Calculated properties

compound, symmetry, case, functional, remark, ΔE_sub [eV]
LiGaPb₂O₆, "P3̄1m, trigonal", "vanadium incorporated on the Pb sublattice, on 1 of 6 sublattice sites", DFT-LDA, doubtful: it includes the strain energy of another functional's geometry, -4.57
InAlTe₃, "R3m, rhombohedral", "Sn_Al center, on 1 of 7 sublattice sites", MACE-MPA-0 (machine-learned potential), doubtful: it includes the strain energy of another functional's geometry, 0.06
Ta₂W₃C₅, "Cm, monoclinic", "vanadium incorporated on the W sublattice (site 2 of 2), on 1 of 9 sublattice sites", r2SCAN+SOC, -, 0.24
Ni₇Au₂, "P3̄1m, trigonal", "Pt_Ni center (next to 6 Au and 6 Ni), on 1 of 21 sublattice sites", OFR2, doubtful: it includes the strain energy of another functional's geometry, 0.14
YRuAl₁₁, "C2/m, monoclinic", "Lu_Y center, on 1 of 4 sublattice sites", r²SCAN, -, 0.41
GaBPSb, "Cm, monoclinic", "Si_P center (next to 1 B), on 1 of 6 sublattice sites", r²SCAN, -, 1.09
TaWGeSi3, P4mm, "Nb substituting for W, 1 in 4", HSE, -, -0.74
Zr₄AuAs, "P4/mcc, tetragonal", "Sc_Zr center, on 1 of 16 sublattice sites", PET-MAD-S 1.6 (machine-learned potential), -, -0.06
TaWCr₂, "Fm3̄m, cubic", "Fe_Cr center, on 1 of 16 sublattice sites", HSE, doubtful: it includes the strain energy of another functional's geometry, -0.17
MnFeGe, "Pmmn, orthorhombic", "Al_Fe center, on 1 of 8 sublattice sites", r²SCAN, -, 0.63
AgMnTiS4, Imma, "In substituting for Ti, 1 in 4", r²SCAN, doubtful: it includes the strain energy of another functional's geometry, 2.82
Mg₂SnSiAs₄, "I4̄, tetragonal", "Ga_Mg center (site 2 of 2), on 1 of 10 sublattice sites", DFT-LDA, doubtful: it includes the strain energy of another functional's geometry, 1.44
TaW3S4Se4, Pm, "Sb substituting for W (site 3 of 3), 1 in 6", optB88-vdW, doubtful: it includes the strain energy of another functional's geometry, 4.90
Bi3InTe6, Cm, "Sb substituting for Bi (site 3 of 3), 1 in 9", rVV10, -, 0.26
Y₃Al₄Ge₂, "P31m, trigonal", "Sb_Ge center, on 1 of 6 sublattice sites", PET-OMAD-S (machine-learned potential), -, 0.34
CdZnI₄, "P4̄m2, tetragonal", "Br_I center (next to 2 Cd), on 1 of 16 sublattice sites", r2SCAN+D3(BJ), -, -0.34